Calculated properties

With r2SCAN, we obtain for Hf2Hg3N (P-3m1) a ΔH_f of -0.64 eV atom⁻¹.